First-principles data

At the RPBE//r²SCAN+rVV10 level, the reaction H(surface) + 1/2 Br2(g) → Br(surface) + 1/2 H2(g) on diamond(100)-(2×1), with one H on each dimer atom, after replacing 1.0 H per nm² by Br (1.01 nm² supercell) (remark: r2SCAN+rVV10 missed its lab check on metals) shows an integral reaction energy at this coverage, averaged from zero coverage of 0.44 eV. At the rev-vdW-DF2//r²SCAN+rVV10 level, the reaction HF(g) → F(surface) + 1/2 H2(g) on F-adsorbed GaAs(110) (θ = 1.5 F/nm², initially adsorbate-free surface) (1.35 nm² supercell) (remark: r2SCAN+rVV10 missed its lab check on metals; a rebuilt layer, which a real surface needn't reach) shows an integral reaction energy at this coverage, averaged from zero coverage of -0.40 eV. At the HSE06//r²SCAN+rVV10 level, the reaction HCl(g) → HCl(surface, split or whole) on GaN(0001), with NH2 on three in four of the top Ga atoms and NH3 on the rest, after adsorbing 7.6 HCl per nm² (1.05 nm² cell) (remark: not checked against measurements; a rebuilt layer, which a real surface needn't reach; the polar slab has an unscreened field) shows an integral reaction energy at this coverage, averaged from zero coverage of -1.32 eV and an average reaction energy from 5.7 per nm² to this coverage of -1.01 eV. According to r²SCAN+rVV10, the reaction 1/2 O2(g) → O(surface) on 4H-SiC(000-1), with one H on each top C atom, after adsorbing 1.0 O per nm² (0.98 nm² cell) (remark: this method missed its lab check on metals; a rebuilt layer, which a real surface needn't reach; on the hexagonally stacked one of this polytype's two terraces) has an integral reaction energy at this coverage, averaged from zero coverage of -1.81 eV. At the rev-vdW-DF2//r²SCAN+rVV10 level, the reaction 1/2 I2(g) → I(surface) on germanium (100) surface, initially bare with p(2×2) buckled dimers, with 3.1 × 10¹⁴ I atoms/cm² adsorbed (1.28 nm² supercell) (remark: r2SCAN+rVV10 missed its lab check on metals) shows an integral reaction energy at this coverage, averaged from zero coverage of -1.47 eV and an average reaction energy from 1.6 per nm² to this coverage of -1.46 eV. According to RPBE//r²SCAN+rVV10, the reaction HCl(g) → Cl(surface) + 1/2 H2(g) on initially bare Rh(100), after adsorbing 7.0 Cl per nm² (1.15 nm² cell) (remark: r2SCAN+rVV10 missed its lab check; r2SCAN+rVV10's magnetism here may be an artefact) has an integral reaction energy at this coverage, averaged from zero coverage of -0.64 eV. According to RPBE//r²SCAN+rVV10, the reaction Cl(g) → Cl(surface) on originally adsorbate-free Si(111) in the (2×2) adatom/rest-atom reconstruction, with 1.3 Cl nm⁻² added by adsorption (1.53 nm² supercell) (remark: r2SCAN+rVV10 missed its lab check on metals) has an integral reaction energy at this coverage, averaged from zero coverage of -3.57 eV. According to rev-vdW-DF2//r²SCAN+rVV10, the reaction O(g) → O(surface) on initially bare Ag(111), after adsorbing 6.9 O per nm² (0.86 nm² cell) (remark: r2SCAN+rVV10 missed its lab check; a rebuilt layer, which a real surface needn't reach) has an integral reaction energy at this coverage, averaged from zero coverage of -3.58 eV. According to r²SCAN+rVV10, the reaction Cl(g) → Cl(surface) on Cl-adsorbed In0.5Ga0.5As(110) (θ = 16.5 Cl/nm², initially adsorbate-free surface) (1.46 nm² supercell) (remark: this method missed its lab check on metals; a rebuilt layer, which a real surface needn't reach; the alloy is an ordered stand-in) has an integral reaction energy at this coverage, averaged from zero coverage of -2.90 eV. According to r²SCAN+rVV10, the reaction 1/2 O2(g) → O(surface) on initially unpassivated iridium (100) surface with oxygen adsorbed to an areal density of 27.2 atoms/nm² (1.18 nm² supercell) (remark: this method missed its lab check; a rebuilt layer, which a real surface needn't reach) has an integral reaction energy at this coverage, averaged from zero coverage of -1.37 eV and an average reaction energy from 20.4 per nm² to this coverage of -1.23 eV. At the RPBE//r²SCAN+rVV10 level, the reaction Br(g) → Br(surface) on initially unpassivated palladium (111) surface with bromine adsorbed to an areal density of 7.6 atoms/nm² (0.79 nm² supercell) (remark: r2SCAN+rVV10 missed its lab check; a rebuilt layer, which a real surface needn't reach; its electronic state is in doubt; r2SCAN+rVV10's magnetism here may be an artefact) shows an integral reaction energy at this coverage, averaged from zero coverage of -1.90 eV. According to RPBE//r²SCAN+rVV10, the reaction 1/2 F2(g) → F(surface) on rearranged form of bare C54-TiSi2(001), after adsorbing 30.6 F per nm² (1.57 nm² cell) (remark: not checked against measurements; a rebuilt layer, which a real surface needn't reach) has an integral reaction energy at this coverage, averaged from zero coverage of -3.68 eV and an average reaction energy from 23.0 per nm² to this coverage of -3.55 eV. According to r²SCAN+rVV10, the reaction H(g) → H(surface) on initially unpassivated ruthenium (10-10) surface with hydrogen adsorbed to an areal density of 2.2 atoms/nm² (0.92 nm² supercell) (remark: this method missed its lab check; its electronic state is in doubt; r2SCAN+rVV10's magnetism here may be an artefact) has an integral reaction energy at this coverage, averaged from zero coverage of -2.97 eV. At the r²SCAN+rVV10 level, the reaction H2O(g) → O(surface) + H2(g) on initially unpassivated gold (111) surface with oxygen adsorbed to an areal density of 4.6 atoms/nm² (0.87 nm² supercell) (remark: this method missed its lab check; a rebuilt layer, which a real surface needn't reach) shows an integral reaction energy at this coverage, averaged from zero coverage of 2.34 eV. At the RPBE//r²SCAN+rVV10 level, the reaction OH(surface) + HF(g) → F(surface) + H2O(g) on α-quartz SiO2(10-10) with 7.6 vicinal silanols per nm², after replacing 0.8 OH per nm² by F (1.31 nm² supercell) (remark: not checked against measurements) shows an integral reaction energy at this coverage, averaged from zero coverage of -0.22 eV. At the r²SCAN+rVV10 level, the reaction HCl(g) → HCl(surface, split or whole) on initially bare tetragonal SrTiO3(001), TiO2-ended, after adsorbing 2.5 HCl per nm² (1.21 nm² cell) (remark: not checked against measurements) shows an integral reaction energy at this coverage, averaged from zero coverage of -1.83 eV and an average reaction energy from 0.8 per nm² to this coverage of -1.77 eV. According to RPBE//r²SCAN+rVV10, the reaction 1/2 O2(g) → O(surface) on initially unpassivated niobium (110) surface with oxygen adsorbed to an areal density of 4.3 atoms/nm² (0.92 nm² supercell) (remark: r2SCAN+rVV10 missed its lab check) has an integral reaction energy at this coverage, averaged from zero coverage of -4.51 eV and an average reaction energy from 3.3 per nm² to this coverage of -4.47 eV. According to rev-vdW-DF2//r²SCAN+rVV10, the reaction 1/2 Cl2(g) → Cl(surface) on Cl-adsorbed InP(110) (θ = 12.2 Cl/nm², initially adsorbate-free surface) (1.47 nm² supercell) (remark: r2SCAN+rVV10 missed its lab check on metals; a rebuilt layer, which a real surface needn't reach) has an average reaction energy from 10.9 per nm² to this coverage of -1.36 eV. According to rev-vdW-DF2//r²SCAN+rVV10, the reaction OH(surface) + 1/2 Cl2(g) → Cl(surface) + 1/2 O2(g) + 1/2 H2(g) on hydroxylated m-ZrO2(001) [7.5 bridging OH nm⁻², 3.7 OH nm⁻² → Cl] (1.07 nm² supercell) (remark: not checked against measurements) has an integral reaction energy at this coverage, averaged from zero coverage of 1.55 eV. According to RPBE//r²SCAN+rVV10, the reaction N(surface) + 3 HBr(g) → 3 Br(surface) + NH3(g) on initially bare β-Si3N4(10-10), after replacing 0.8 N per nm² by 3 Br each (1.32 nm² cell) (remark: not checked against measurements; a rebuilt layer, which a real surface needn't reach) has an integral reaction energy at this coverage, averaged from zero coverage of -6.90 eV. At the RPBE//r²SCAN+rVV10 level, the reaction OH(surface) + HF(g) → F(surface) + H2O(g) on hydroxyl-terminated MgO(111) slab with 13.1 bridging OH per nm², modified by substituting F for 9.8 OH per nm² (0.92 nm² supercell) (remark: not checked against measurements) shows an integral reaction energy at this coverage, averaged from zero coverage of -0.86 eV and an average reaction energy from 6.6 per nm² to this coverage of -0.69 eV.